Task: estimate the PBEsol, at 300 K with vibrations result for Li4ZnP2 [R3m].
Answer: volume at 300 K with vibrations by PBEsol 14.25 Å³ per atom

Q: What does PBEsol, at 300 K with vibrations give for DyCu4In [#216]?
A: The volume at 300 K with vibrations by PBEsol is 15.23 Å³ per atom.

Task: estimate the PBEsol, at 300 K with vibrations result for δ′-LiAl3.
Answer: volume at 300 K with vibrations by PBEsol 16.35 Å³ per atom

Task: estimate the PBEsol, at 300 K with vibrations result for NbOs3 [#194].
Answer: volume at 300 K with vibrations by PBEsol 14.80 Å³ per atom